Task: estimate the PBEsol on HSE06 geometries result for a Li–O defect pair (Li_Ga–O_N) in wurtzite gallium nitride (charge +1, spin 1, about C1 symmetry, nucleus: Ga with 4 N at 1.93 to 1.95 Å, 1.95 Å from the atom with the most spin, the highest in isotropic coupling's size of 3 such) (remark: the isotropic part lacks core polarization).
Answer: isotropic ⁶⁹Ga hyperfine coupling a -35.8 MHz and axial ⁶⁹Ga hyperfine coupling b (A∥ = a + 2b) 1.36 MHz

Task: estimate the DD-PBE0 on HSE06 geometries result for interstitial Ta in zinc-blende GaAs (space group F-43m) (charge +1, spin 1, about C3v symmetry, nucleus: Ga with 4 As at 2.39 to 2.61 Å and 1 Ta at 2.52 Å, 2.52 Å from the atom with the most spin) (remark: the isotropic part lacks core polarization).
Answer: isotropic ⁶⁹Ga hyperfine coupling a -103 MHz and axial ⁶⁹Ga hyperfine coupling b (A∥ = a + 2b) 0.16 MHz

Q: What does r2SCAN on HSE06 geometries give for a Li–Ti defect pair (Li_Ga–Ti_Ga) in monoclinic gallium oxide (charge +2, spin 3/2, on the Ga site with 4 O at a mean 1.84 Å and the Ga site with 6 O at a mean 2.00 Å, about Cs symmetry, nucleus: Ga with 6 O at 1.93 to 2.05 Å, 2.03 Å from the atom with the most spin, mean of 2 alike) (remark: the ground state is unsure; the isotropic part lacks core polarization; in a test radical the isotropic part was over 25% off the all-electron value)?
A: The isotropic ⁶⁹Ga hyperfine coupling a is -22.2 MHz and the axial ⁶⁹Ga hyperfine coupling b (A∥ = a + 2b) is -0.32 MHz.